Crystal & Space group & Method & Formation energy from the elements [eV per atom] & measured \\
\hline
Sr2Mg2As2S & R-3m & r²SCAN+rVV10 & -1.53 & - \\
CsTaW8Se6S12 & P63/mmc & r²SCAN+rVV10 & -0.89 & - \\
Cd(OH)F & Pnma & r²SCAN+rVV10 & -1.69 & - \\
CuPt-type GaSb0.5As0.5 & - & r²SCAN & -0.30 & - \\
Ti2CuAuSi2 & Pmn21 & r²SCAN & -0.52 & - \\
10H-SiC & P3m1 & HSE06 & -0.28 & SiC (cubic, beta, F-43m): formation enthalpy = -65.3 kJ/mol (298.15 K) \\
L12 Fe3Ge & - & r²SCAN & -0.08 & - \\
Ti3C2O & P63/mmc & r²SCAN & -1.63 & - \\
DyPaO4 & P42/mmc & r²SCAN & -4.04 & - \\
TmRhGe & Pnma & r²SCAN & -1.09 & - \\
Ag2Ta6N5 & P-3m1 & LDA & -1.09 & - \\
ordered InGa0.5Al0.5O3 & Cm & r²SCAN & -2.25 & - \\
Pt2In3Sn & Pn-3m & r²SCAN & -0.58 & - \\
Sc2TeSe2 & R-3m & r²SCAN+rVV10 & -1.72 & - \\
Re5Al8 & I4/mmm & r²SCAN & -0.21 & - \\
Fe10Pt17Al3 & P2/m & r²SCAN & -0.45 & - \\
Mn4VN5 & P63/mmc & r²SCAN & -0.69 & - \\
Ba2Sc8Ir5Cu3 & I4/mmm & r²SCAN & -0.66 & - \\
Zn3Ga8O3N8HF & Cmc21 & HSE06+D3 & -0.97 & - \\
Hf2OsAl3 & P63/mmc & r²SCAN & -0.64 & - \\
YMnZr5Mo11O48 & Cm & r²SCAN+rVV10 & -2.47 & - \\
CsSc16Hf12B6S24 & P2/m & r²SCAN+rVV10 & -1.81 & - \\
NaTi4S8 & F-43m & r²SCAN & -1.46 & - \\
Ra3BiI3 & Pm-3m & r²SCAN+rVV10 & -1.68 & - \\
HfV(PO4)3 & R-3 & r²SCAN & -2.67 & - \\
Ba2YPd3 & Cmcm & r²SCAN & -0.66 & - \\
layered perovskite Sr2Nb2O7 & Cmc21 & r²SCAN & -3.20 & - \\
Na2CdTiSe4 & Pc & r²SCAN+rVV10 & -1.12 & - \\
K5Cr8S16 & R-3m & r²SCAN & -1.08 & - \\
YTe3 & Cmcm & r²SCAN+rVV10 & -1.08 & - \\
NaNbN2 & R32 & r²SCAN & -0.92 & - \\
CaFe3Ni2 & P6/mmm & r²SCAN & 0.06 & - \\